a-InGaZnO$_4$ obtained at a quenching rate of 3 K ps⁻¹, O atom (of a hydroxyl; neighbours Zn at 1.99 Å (which has 4 O), Zn at 2.07 Å (4 O), Zn at 2.08 Å (5 O); H at 0.988 Å; 0.99 Å from the defect) at interstitial H (charge -1; as a hydroxyl; nearest metals Zn at 2.3 Å, Zn at 2.6 Å, Zn at 2.6 Å, In at 2.7 Å and Zn at 2.9 Å) by r²SCAN ΔSCF (remark: a learned potential made the glass; metals trap two of the electrons, and in HSE06 such forms are almost never as stable as charge +1; includes a lasting rearrangement of the glass; without the cell's charged background, about 0.2 eV higher per unit of positive charge) => ΔBE(O 1s) relative to the O mean in the defect-free film 1.73 eV
GaAs (gallium monoarsenide) (F-43m, No. 216), B_Ga at the (110) APB, translated along the interface relative to the ideal geometry, total charge 0 by r²SCAN (VASP) => Q$_{Bader}$(B), site nearest the fault plane 0.0 e, minimum B–As separation for the site nearest the fault plane 2.155 Å, off-center displacement of B at the site closest to the fault plane 0.09 Å, boron Bader net charge away from the fault (bulk-like site) 0.2 e, shortest nearest-neighbour distance d(B–As) at a site remote from the fault 2.160 Å, off-center displacement of B far from the fault 0.01 Å
reaction ring-C6* → chain-C6* on Si-terminated tetragonal MoSi2(112), chain-C6: a chain of bare carbon atoms, ring-C6: a ring of bare carbon atoms by r²SCAN+rVV10//rev-vdW-DF2 (remark: not checked against measurements; a pose that displaces a surface atom is lower) => ΔE$_{rxn}$ (species adsorbed separately) -2.27 eV
4H-SiC(0001) slab with every top-layer silicon atom terminated by one hydrogen atom, reaction Si-H* + aniline → Si-NHPh* + H2, at a gas pressure of 10 Pa, in a 0.98 nm² simulation cell by transition-state theory on ωB97M-V//r²SCAN+rVV10 (remark: not checked against measurements; on the hexagonally stacked one of this polytype's two terraces) => log10(k$_{des}$/s⁻¹) of the gaseous product at 250 °C 12.1
bare Ru(0001) surface, C atom (bonded to H, O and 2 C) of intact adsorbed iPrOH, θ = 0.99 nm⁻² by r²SCAN ΔSCF on r²SCAN+rVV10 geometries (remark: not checked against measurements) => core-level C 1s binding-energy shift (relative to C bonded to H, O and 2 C in gaseous iPrOH, after adding the adsorbate-free surface's work function) -0.92 eV, initial-state part of the C 1s shift (relative to C bonded to H, O and 2 C in gaseous iPrOH, after adding the adsorbate-free surface's work function) 1.66 eV, final-state (screening) part of the C 1s shift (relative to C bonded to H, O and 2 C in gaseous iPrOH, after adding the adsorbate-free surface's work function) -2.58 eV
a (110) superlattice of rock-salt MgO and BeO, 2 and 1 cation planes in turn, stress-free, space group P21/m, pseudocubic axes a ≤ b, single domain at 0 K and fixed strain by PBEsol (remark: not checked against measurements; r2SCAN+rVV10 misses the rise in permittivity seen in real (Be,Mg)O films) => finite-field dielectric constant along the stacking direction between ±1 MV/cm 7.84, change in cross-plane polarization from 0 to 1 MV/cm 0.61 μC/cm2, stored energy density at an out-of-plane field of 1 MV/cm 0.30 J/cm³
In-Ga-Zn oxide (amorphous, 5:1:3 metal atomic ratio), In atom (bonded to 5 O at 2.02 to 2.25 Å), defect-free, melt-quenched sample 2 by r²SCAN with semicore states (remark: such values missed their lab check, which had only other elements; a learned potential made the glass; the sign means little, as η is near 1) => ¹¹⁵In NMR quadrupolar coupling parameter C_Q 218 MHz
Li-Ti co-doped wurtzite AlN with 4.17% Li and 8.33% Ti on the cation sites, zero stress, one Al$_{42}$Ti$_4$Li$_2$N$_{48}$ special quasirandom structure (SQS), single-domain by LDA (remark: the same calculation in r2SCAN+rVV10 missed its lab check) => piezoelectric charge coefficient (d33) 8.5 pm/V, piezoelectric charge coefficient (d31) -3.3 pm/V, piezoelectric charge coefficient (d15) -2.9 pm/V, film piezoelectric modulus d33,f under substrate clamping, along c 5.90 pm/V
dipolar dissociation (DD) channel e⁻ + InH$_2$Br → H⁻ + [InHBr]⁺ + e⁻ (gas phase) by ωB97M-V//ωB97X-D3(BJ) (remark: not checked against measurements) => 0 K thermochemical limit for the reaction 9.41 eV
alpha-quartz silicon(IV) oxide, H–F complex (H$_{i}$–F$_{i}$), charge +1, spin 1/2, about C1 symmetry, nucleus: Si with 4 O at 1.59 to 1.69 Å, 1.69 Å from the atom with the most spin by r²SCAN on HSE06 geometries (remark: HSE06, which gave the structure, may spread the hole too far) => Voronoi spin population of the atom -0.010 electrons
gaseous Cu(NMe2)2, name: bis(dimethylamido)copper by ωB97M-V//ωB97X-D3(BJ) (remark: not checked against measurements; the double hybrid and the other functionals disagree) => vertical electron affinity (VEA) 1.32 eV, adiabatic electron affinity (EA_a) 1.63 eV
a single Rh adatom on bare NiSi(010), in the setting Pnma, whose b is the shortest axis by r²SCAN+rVV10 (remark: this method missed its lab check on barriers; the thin slab distorts; the surface is metastable, as it has a lower form) => ΔE$_{hop}$, second easiest direction 3.013 eV